Computed values

* HfTe2 (Fd-3m), (001) surface, 11.3 Å film: PBEsol ionization potential (IP) 5.11 eV
* ordered MoS1.5Se0.5, free-standing 2D crystal: r2SCAN (remark: doubtful) ionization potential (IP) 5.74 eV
* CdZnS2 (P3m1), (11-20) surface, 7.9 Å film: PBE+D3(BJ) ionization potential (IP) 6.11 eV
* PbCd4Se5(100) (Imm2, #44), slab thickness = 4.4 Å: PBE ionization potential (IP) 5.65 eV
* niobium oxydiiodide (C2, #5), free-standing 2D crystal, 2 layers thick: r2SCAN+D3(BJ) ionization potential (IP) 5.50 eV
* strontium dichloride(100) (Pnnm, #58), slab thickness = 16.5 Å: HSE06@PBE ionization potential (IP) 8.49 eV
* CaF2 (Fm-3m), (111) surface, 12.7 Å film: HSE06@PBE ionization potential (IP) 9.86 eV [measured: CaF2 (Fm-3m): ionisation energy = 11.96 eV (printed as work function, counted from valence band top)]
* silicon(IV) oxide(010) (Pna2_1, #33), slab thickness = 14.2 Å: LDA ionization potential (IP) 8.40 eV [measured: SiO2 (amorphous): ionisation energy = 9.4 eV]
* stannic selenide, free-standing 2D crystal: PBEsol ionization potential (IP) 5.98 eV
* Sc2SeTe2(11-20) (P-6m2, #187), slab thickness = 4.4 Å: PBEsol ionization potential (IP) 5.03 eV
* RbGeCl3 (P21/m), (100) surface, 21.9 Å film: SCAN ionization potential (IP) 6.07 eV
* GaAl2P3 (P3m1), (11-20) surface, 5.8 Å film: PBEsol ionization potential (IP) 5.59 eV
* Be2BiI(11-20) (P3m1, #156), slab thickness = 6.2 Å: r2SCAN (remark: doubtful: the cells may differ in a second way, such as a distortion that only some of them made, so their differences needn't come from the stated change) ionization potential (IP) 4.25 eV
* MoSeTe, sheet: LDA (remark: doubtful) ionization potential (IP) 5.05 eV
* NaCl-type lithium iodide(110), slab thickness = 6.4 Å: r2SCAN ionization potential (IP) 5.79 eV [measured: LiI (Fm-3m): ionisation energy = 7.3 eV (photoemission threshold)]
* MgCd2Te3(11-20) (P3m1, #156), slab thickness = 4.6 Å: PBE+D3(BJ) ionization potential (IP) 5.55 eV